2×1-reconstructed clean Si(001) surface at +3.0% biaxial in-plane strain, neutral In atom on Si's site, surface cell area 2.51 nm² by rev-vdW-DF2//r2SCAN+rVV10 (remark: r2SCAN+rVV10 missed its lab check; a bare dimer is flat rather than buckled in some state; a structure isn't fully relaxed; includes a rearrangement of the surface; on this stretched face a flat dimer may be lower; the reference has a trapped carrier, so it depends on that one's depth) -> layer-9-to-layer-4 segregation energy, beneath-dimer-row position, negative values favour segregation -1.49 eV